{"compound": "Al3GaBAs5", "space_group": "R3m", "method": "GFN1-xTB (tight binding)", "remark": "doubtful: the cell and its end members may not have kept one structure", "excess enthalpy over a mechanical mixture of R3m Ga₄BAs₅ and R3m Al₄BAs₅ [meV/atom]": -16.22}